{"compound": "clean Ir(111) surface", "system": "surface Ir atom (bonded to 9 Ir, and to C and Co of the adsorbate; 0.2 Å above the adsorbate-free surface's top heavy atom; one of 2 alike) beside the adsorbed product of the step CoCp(CO)2 → Co(C5H5)(CO)* + CO*, surface concentration Γ = 0.98 nm⁻²", "method": "r2SCAN on r2SCAN+rVV10 geometries", "remark": "the product may have lower forms", "atoms-in-molecules (AIM) charge on Ir in the ground state [e]": -0.01, "final-state Bader charge of Ir, including the core-hole charge [e]": -0.16, "initial-state Ir 4f7/2 CLS range over like atoms (max − min) [eV]": 0.31}